DFT results

Formula	Space group	System	Theory	Remark	Result
bare amorphous Al$_{2}$O$_{3}$ substrate	-	Al atom (in C2H6Al; bonded to 2 C, and to 2 O of the surface) of reacted AlMe3 (split into C2H6Al (on Al and O) and CH3 (on Al)), coverage 0.90 per nm²	PBEsol ΔSCF on r²SCAN+rVV10 geometries	its lab check passed, but had no case like this; one small patch, and a learned potential made the glass; other products may be lower	Al 2p3/2 BE shift from the substrate signal 0.10 eV
reaction Pt(MeCp)(CH3)3(g) + SiH4(g) → PtSi(s) + cyclo[C(CH2)CHCHCHCH](g) + 3/2 C2H4(g) + 4 H2(g)	-	-	r²SCAN+rVV10//rev-vdW-DF2	this method missed its lab check, putting depositions too far uphill	ΔE$_{rxn}$ (electronic) 0.42 eV; ΔG at 200 °C with each gas at 1 bar -2.73 eV; ΔG at 300 °C with each gas at 1 bar -3.28 eV; ΔG at 400 °C with each gas at 1 bar -3.83 eV
cubic BAs	F-43m	Ge on As's site, charge -1, no free-carrier scattering, 1e20 defects/cm³	r²SCAN + T-matrix and Boltzmann transport	this method missed its lab check on dopants that give free carriers; the change in the bonds probably reaches beyond the atoms calculated	lattice thermal conductivity (T = 300 K, boundary mean free path Λ$_{b}$ = 20 nm) 24.3 W/m-K; lattice thermal conductivity (T = 300 K, boundary mean free path Λ$_{b}$ = 100 nm) 104 W/m-K; lattice thermal conductivity (T = 300 K, boundary mean free path Λ$_{b}$ = 1000 nm) 465 W/m-K
the aqueous cleavage of the Si-O bond of SiF3-OSiH3 (a cluster model of SiO2) by HF with HCl	-	3 further explicit waters, etchant at 1 mol/L, its parts already together, associative path	DLPNO-CCSD(T)/CBS//B3LYP-D4 plus ωB97M-V/SMD solvation	this method missed its lab check; in ωB97M-V/SMD it lies below a neighboring minimum, so is no barrier from that side	ΔG‡(TS2, H transfer) measured from the separated reactants at 25 °C 34.1 kJ/mol; Gibbs energy ΔG of transition state 3 (silicon–oxygen bond formation) at 25 °C with respect to the reactants at infinite separation 31.2 kJ/mol
Cu	Fm-3m	free-standing 1.86 nm thick (111) film, 9 atomic layers, with 9 O atoms/nm² adsorbed in an ordered layer on the top face, 300 K, current along [10-1]	PBEsol on rescaled r²SCAN geometries	not checked against measurements; functionals differ widely on its moments	width-normalized ballistic conductance 20.1 G₀/nm; ballistic conductance per unit area 0.840 ×10¹⁵ S/m²; bulk-normalized ballistic conductance per area 0.710; conductivity normalised by its bulk value at the same constant τ 0.500; G$_{bal}$/G$_{bal}$,clean along the same crystal direction 0.702
TiAl	P4/mmm	N hopping between interstitial positions, at the highest saddle for diffusion within the (001) plane, N next to 2 Al and 2 Ti	r2SCAN	run without spin, though r2SCAN would give the crystal moments; rough, from a coarse k-mesh	V$_{rel}$ 6.9 Å³
gas-phase protolysis WH2Cp2 + HCl → WHCp2Cl + H2	-	-	ωB97X-D3(BJ)	-	entropy of the singlet transition state relative to the separated reactants at 298 K and 1 bar -132.3 J/(mol K); zero-point energy correction to the activation enthalpy from separated reactants (singlet pathway) 1.6 kJ/mol
decomposition of adsorbed Al(CH3CH(CH2)CH3)Cl2 to adsorbed AlCl2 and CH3CH(CH2)CH3 on aluminum-terminated RuAl(100)	-	-	optB88-vdW//rev-vdW-DF2	the same calculation in rev-vdW-DF2 missed its lab check	activation energy (E$_{a}$) relative to the adsorbed reactant state 1.14 eV; E$_{a}$,app (from the gas-phase reactant) -1.31 eV